First-principles data

When SiO2 (silica) (P41212) (α-cristobalite structure, tension along [100] under uniaxial stress) is calculated with HSE06 on r2SCAN geometries (remark: the same calculation in r2SCAN missed its lab check), the ideal strength in tension, estimated at the strain where the r2SCAN stress peaks is 50.8 GPa.

We ran DD-PBE0 on HSE06 geometries on the zirconium–titanium complex (Zr_{Hf}–Ti_{Hf}) in monoclinic hafnium oxide (P21/c) (charge -2, spin 1, about C1 symmetry, nucleus: Hf with 7 O at 2.05 to 2.25 Å, 4.02 Å from the atom with the most spin) and found that its net spin within the atom's Voronoi cell is 0.004 electrons.